Computed values

[r²SCAN] PbSi₃ in P4̄m2, tetragonal: bulk elastic modulus = 69 GPa
[PBEsol] scandium monotelluride (ScTe) in P6₃/mmc, hexagonal: rigidity modulus = 34 GPa, Young's modulus of elasticity = 87 GPa